DFT results

hexagonal tungsten carbide (WC) in P-6m2, free-standing (0001) nanofilm (thickness 0.71 nm), 5 atomic planes, W termination on each side, ordered O adsorption on the top surface at 6.8 atoms nm⁻² by DFT (r2SCAN) → adsorbate height h_O measured from the film's topmost atom 1.20 Å, shortest O–W adsorbate–substrate distance 2.04 Å